Calculated properties

r2SCAN+rVV10 run on cubic ZrRh3 (100) grown on α-NdB3O6 (10-1) (remark: this method failed a lab check: work of separation) finished: work of separation = 1.07 J/m²
r2SCAN+rVV10 run on orthorhombic perovskite NaMgF3 (010) grown on cubic ZnSe (110) finished: work of separation = 0.30 J/m², shortest distance across = 1.96 Å, interface dipole = -0.85 eV
r2SCAN+rVV10 run on P21/c HfO2(10-1) on Pnma NiSi(011) (remark: an idealized interface; this method failed its lab check) finished: inverse interface capacitance with frozen ions = 0.6 m²/F, added equivalent oxide thickness with frozen ions = 0.2 Å
HSE06 + SOC run on AlAs0.3125Sb0.6875/InAs0.875P0.125 on GaSb(001) finished: electron barrier from the first layer into the second = -1.145 eV, hole barrier from the first layer into the second = 0.122 eV, calculated first layer's gap = 1.368 eV, calculated second layer's gap = 0.344 eV
r2SCAN+rVV10 run on interface between Ga (010) and CoSi2 (110) (fluorite structure) finished: work of separation = 2.48 J/m², work of adhesion (at most twice the metal's surface energy) = 2.48 J/m², contact angle = 29 degrees, spacing = 2.03 Å
r2SCAN+rVV10 with HSE06 band edges run on Pnma PdSi(011) on C2/c SnNb2O6(100) (remark: this method failed a lab check: a barrier's change between two metals on one substrate) finished: electron barrier = 0.60 eV, hole barrier = 1.88 eV
r2SCAN+rVV10 run on 3C-Ag (111) grown on B3 AlSb (110) finished: shortest distance across = 2.54 Å, interface dipole = -0.07 eV
r2SCAN+rVV10 run on monoclinic LaNbO4 (010) grown on ferroelectric orthorhombic HfO2 (210) finished: work of separation = 1.92 J/m², shortest distance across = 2.14 Å, interface dipole = -0.07 eV
r2SCAN+rVV10 run on face-centered cubic Pd (100) grown on γ-Ca2GeO4 (010) (remark: this method failed a lab check: work of separation) finished: work of separation = 1.01 J/m²
r2SCAN+rVV10 run on cubic VN (100) grown on hexagonal MgB2 (10-11) finished: work of separation = 1.70 J/m², shortest distance across = 1.56 Å, contact potential = 0.18 eV
r2SCAN with hybrid band edges run on a-Zn0.9Sc0.1O1.05 on 4H-SiC (remark: a learned potential made the glass) finished: hole barrier = 1.783 eV
r2SCAN+rVV10 with HSE06 band edges run on interface between NiAl (110) and LaScO3 (001) (orthorhombic perovskite structure) finished: electron barrier = 2.14 eV
DFT-r2SCAN run on Cr3Ge on Ga2AsSb(110) finished: interface energy = 1.78 J/m²
r2SCAN+rVV10 run on tetragonal Hf3Si2 (110) grown on tetragonal ZnGa2S4 (100) (remark: this method failed a lab check: work of separation) finished: work of separation = 2.72 J/m²
r2SCAN+rVV10 run on orthorhombic Ag3Sn (100) grown on orthorhombic TiGe2 (111) finished: work of separation = 1.33 J/m², shortest distance across = 2.52 Å, contact potential = 0.06 eV
r2SCAN+rVV10 with HSE06 band edges run on rhombohedral BaSnF6 (10-10)/zinc-blende BN (100) heterointerface finished: valence offset (film less substrate) = -5.02 eV, conduction offset (film less substrate) = -3.06 eV
r2SCAN with HSE06 band edges run on Cu2As on ZnO(000-1) (remark: this method failed its lab check) finished: electron barrier = 0.67 eV, hole barrier = 1.82 eV
r2SCAN+rVV10 with HSE06 band edges run on interface between RuAl (110) and ZrO2 (−111) (baddeleyite structure) finished: electron barrier = 1.54 eV
HSE06 + SOC run on Ge–AlAsP (P fraction 0.625) heterointerface, (110) orientation, at the in-plane lattice constant of Ge finished: hole barrier from the first layer into the second = 1.437 eV, calculated first layer's gap = 0.716 eV, calculated second layer's gap = 1.987 eV
DFT-r2SCAN run on Si (111)–Ti3SiC2 interface finished: interface energy = 0.90 J/m²
r2SCAN+rVV10 with HSE06 band edges run on SiO2 (001) (I-42d)/cubic Ge (111) heterointerface finished: valence offset (film less substrate) = -4.14 eV, conduction offset (film less substrate) = 3.02 eV
r2SCAN+rVV10 run on Pm-3m ScAl3(100) on F-43m AlSb(100) (remark: this method failed a lab check: work of separation) finished: work of separation = 1.33 J/m²
r2SCAN with HSE06 band edges run on O-terminated diamond (001)–SrGe interface (remark: this method failed its lab check) finished: electron barrier = 3.62 eV, hole barrier = 1.68 eV
r2SCAN+rVV10 with HSE06 band edges run on film of rhombohedral Y2C (0001) on orthorhombic CaSc2O4 (100) (remark: this method failed a lab check: a barrier's change between two metals on one substrate) finished: electron barrier = 1.17 eV, hole barrier = 4.03 eV
r2SCAN+rVV10 with HSE06 band edges run on Al (100) contact to ML InSe (remark: this method failed a lab check: a barrier's change between two contacts, against spectra) finished: electron barrier = 0.357 eV, hole barrier = 2.055 eV
DFT-r2SCAN run on largely disordered Hf3Ba on a-ZrO2 (remark: a learned potential made the glass; this method failed its lab check) finished: effective work function = 3.602 eV
DFT-r2SCAN run on Ga2AsP (001)–Mg3La interface finished: interface energy = -1.01 J/m²
r2SCAN with HSE06 band edges run on 4H-SiC (0001)–CuSe2 interface (remark: this method failed its lab check) finished: electron barrier = 0.24 eV, hole barrier = 2.90 eV
r2SCAN+rVV10 with HSE06 band edges run on tetragonal NiF2 (100)/TiO2 (101) (I41/amd) heterointerface finished: valence offset (film less substrate) = -0.33 eV, conduction offset (film less substrate) = 2.06 eV
a dielectric-dependent hybrid + SOC run on K0.5Na0.5TaO3/KNbO3 on K0.5Na0.5TaO3(001) (remark: this method failed a lab check: barrier for electrons) finished: electron barrier from the first layer into the second = -0.802 eV
DFT-r2SCAN run on AlN (000-1)–VSb2 interface finished: interface energy = 2.03 J/m²
r2SCAN+rVV10 with HSE06 band edges run on Fm-3m CaF2(110) on P21/m HfSe3(001) finished: valence offset (film less substrate) = -3.13 eV, conduction offset (film less substrate) = 5.54 eV